Simulation summary

Compound, Symmetry, Theory, "Smallest vertical gap relative to the band gap E_g, both from DD-r2SCANH [eV]"
CsAlI4, I-4, DD-r²SCANH with spin-orbit coupling, 0.08
Li2BaAs2, I4/mmm, DD-r²SCANH with spin-orbit coupling, 0.32
MgZn2Be2Se5, #5, DD-r²SCANH with spin-orbit coupling, 0.00
Tl3SbS3, #160, DD-r²SCANH with spin-orbit coupling, 0.18
NaBi(BO3)2, R-3, DD-r²SCANH with spin-orbit coupling, 0.50
Cs3Rb3Au2(N3)4, #12, DD-r²SCANH with spin-orbit coupling, 0.97
SrP2O6 (strontium metaphosphate), #5, DD-r²SCANH with spin-orbit coupling, 0.12
CdHfN2, #156, DD-r²SCANH with spin-orbit coupling, 0.00
BaPa2O6, #71, DD-r²SCANH with spin-orbit coupling, 0.07
perovskite cesium cadmium fluoride, -, DD-r²SCANH with spin-orbit coupling, 1.18
ZnC2O4, P21/c, DD-r²SCANH with spin-orbit coupling, 0.00
MgP4 (magnesium tetraphosphide), #15, DD-r²SCANH, 0.14
Cs2TaOF5, I4mm, DD-r²SCANH with spin-orbit coupling, 0.03
RbNi(SeH)Se, Fmm2, DD-r²SCANH with spin-orbit coupling, 0.05
P2O5 (phosphorus pentoxide), #199, DD-r²SCANH, 0.19
Sr2VN3, #15, DD-r²SCANH with spin-orbit coupling, 0.00